Crystal & Space group & Functional & Result & observed \\
\hline
tetragonal yttrium oxychloride & - & r2SCAN+rVV10 & density ρ 4.66 g cm⁻³; decomposition energy (negative if stable) -111 meV per atom; atomization energy per atom 6.34 eV per atom & - \\
Bi4 Cd2 Na1 Ra2 & Cmce, #64 & r2SCAN+rVV10 & density ρ 8.43 g cm⁻³; decomposition energy (negative if stable) 31 meV per atom; atomization energy per atom 2.50 eV per atom; DOS at the Fermi level 0.66 per eV per atom & - \\
Ag1 La2 Ni1 O5 & P4/mbm, #127 & r2SCAN & density ρ 6.65 g cm⁻³; decomposition energy (negative if stable) 200 meV per atom; atomization energy per atom 5.53 eV per atom & - \\
Al3 Ni2 Rh1 & P4/mmm, #123 & r2SCAN & density ρ 6.80 g cm⁻³; decomposition energy (negative if stable) 16 meV per atom; atomization energy per atom 5.08 eV per atom; DOS at the Fermi level 0.37 per eV per atom & - \\
Co1 I4 Tl2 & P21, #4 & r2SCAN & density ρ 5.68 g cm⁻³; decomposition energy (negative if stable) -23 meV per atom; atomization energy per atom 2.56 eV per atom & - \\
Fe8 Ta4 Y1 & P6/mmm, #191 & r2SCAN & density ρ 11.03 g cm⁻³; decomposition energy (negative if stable) 28 meV per atom; atomization energy per atom 5.68 eV per atom; DOS at the Fermi level 0.62 per eV per atom & - \\
Cs1 Fe1 Mn2 Se4 & P2, #3 & r2SCAN & density ρ 3.93 g cm⁻³; decomposition energy (negative if stable) -7 meV per atom; atomization energy per atom 3.71 eV per atom & - \\
Os2WSi & Pnma & PBE & density ρ 16.89 g cm⁻³; decomposition energy (negative if stable) 227 meV per atom; atomization energy per atom 7.42 eV per atom; DOS at the Fermi level 0.36 per eV per atom & - \\
Ca1 N4 U2 & R-3m, #166 & r2SCAN & density ρ 9.61 g cm⁻³; atomization energy per atom 6.17 eV per atom; DOS at the Fermi level 0.34 per eV per atom & - \\
lithium bismuthide (Li3Bi) & P3m1, #156 & r2SCAN & density ρ 4.79 g cm⁻³; decomposition energy (negative if stable) 22 meV per atom; atomization energy per atom 2.36 eV per atom & Li3Bi (cubic, Fm-3m): density = 4.98 g/cm³ \\
ZrTiSb & I4/mmm & PBE & density ρ 6.97 g cm⁻³; decomposition energy (negative if stable) -75 meV per atom; atomization energy per atom 5.36 eV per atom; DOS at the Fermi level 0.60 per eV per atom & - \\
Fe1 K1 O4 V1 & I-4, #82 & PBE & density ρ 2.70 g cm⁻³; decomposition energy (negative if stable) 30 meV per atom; atomization energy per atom 5.36 eV per atom; DOS at the Fermi level 0.56 per eV per atom & - \\